With DFT-HSE06, we obtain for the V_N–Sc_Ga center in GaN (charge -1, spin 1, about Cs symmetry, nucleus: Sc with 3 N at 2.11 to 2.13 Å, part of the defect and with the most spin) (remark: transition-metal guests' couplings missed their lab check; the ground state is unsure; the orbital term is left out, and may be large) an isotropic ⁴⁵Sc hyperfine coupling a of 2.85 MHz and an axial ⁴⁵Sc hyperfine coupling b (A∥ = a + 2b) of -5.62 MHz.